DFT results

[DFT (r2SCAN)] Hf2In in P63/mmc: ρ = 12.11 g/cm3, energy relative to competing phases = 45 meV per atom, cohesive energy (E_coh) = 5.22 eV per atom, DOS at EF = 1.02 per eV per atom
[MS2] Y2NiZn in Amm2: ρ = 5.85 g/cm3, DOS at EF = 0.91 per eV per atom
[r2SCAN+rVV10] GdSb18As5S36 in P1: ρ = 4.44 g/cm3, energy relative to competing phases = 14 meV per atom, cohesive energy (E_coh) = 3.37 eV per atom
[DFT (r2SCAN)] Sr3SnNb8O24 in P1: ρ = 5.24 g/cm3, energy relative to competing phases = 16 meV per atom, cohesive energy (E_coh) = 6.54 eV per atom
[r2SCAN+rVV10] NbSb3(N3)12 in P1, spin polarization neglected: ρ = 3.01 g/cm3, cohesive energy (E_coh) = 4.17 eV per atom
[DFT (PBEsol)] Hg4Zr11N10 in P-3m1: ρ = 9.42 g/cm3, energy relative to competing phases = 3 meV per atom, DOS at EF = 0.33 per eV per atom
[r2SCAN+rVV10] AsS7 in P1: ρ = 2.34 g/cm3, energy relative to competing phases = 34 meV per atom, cohesive energy (E_coh) = 3.09 eV per atom
[DFT (r2SCAN)] delta-Ni2Al3: ρ = 4.88 g/cm3, energy relative to competing phases = -25 meV per atom, cohesive energy (E_coh) = 4.65 eV per atom, DOS at EF = 0.23 per eV per atom [observed: density = 4.9 g/cm³]
[r2SCAN+U] Mn5Sc3Ti4O16 in P1: ρ = 4.27 g/cm3, energy relative to competing phases = 26 meV per atom
[r2SCAN+U] Cs3Mo2O8 in C2/c: ρ = 4.28 g/cm3, energy relative to competing phases = 74 meV per atom
[DFT (r2SCAN)] Pt7Ge in I4mm: ρ = 19.19 g/cm3, energy relative to competing phases = 9 meV per atom, cohesive energy (E_coh) = 5.61 eV per atom, DOS at EF = 0.72 per eV per atom
[r2SCAN+rVV10] BC2N in R3m: ρ = 3.49 g/cm3, energy relative to competing phases = 242 meV per atom, cohesive energy (E_coh) = 7.09 eV per atom
[r2SCAN+U] normal spinel MnGa2O4: ρ = 5.68 g/cm3, energy relative to competing phases = -48 meV per atom
[DFT (r2SCAN)] Ti3Al2C2 in R-3m: ρ = 3.92 g/cm3, energy relative to competing phases = 70 meV per atom, cohesive energy (E_coh) = 5.92 eV per atom, DOS at EF = 0.40 per eV per atom
[r2SCAN+rVV10] RbYTi2O6 in P4/mmm: ρ = 4.14 g/cm3, energy relative to competing phases = 16 meV per atom, cohesive energy (E_coh) = 6.56 eV per atom
[DFT (r2SCAN)] BeSiN2 in P-4m2: ρ = 3.26 g/cm3, cohesive energy (E_coh) = 5.89 eV per atom [observed: BeSiN2 (wurtzite, P63mc): density = 3.24 g/cm³ (calculated from lattice parameters, X-ray)]